DFT results

| crystal | system | method | remark | shortest bond length Sn-O [Å] | longest bond length Sn-O [Å] | bond length Sn-Cl (to the adsorbate) [Å] |
|---|---|---|---|---|---|---|
| bare rutile SnO2(110) | surface Sn atom (bonded to 5 O, and to Cl of the adsorbate; 1.3 Å below the adsorbate-free surface's top heavy atom) beside the adsorbed product of the step HfCl4 → HfCl3* + Cl*, coverage 0.78 per nm² | r²SCAN+rVV10 | the product may have lower forms | 2.06 | 2.12 | 2.36 |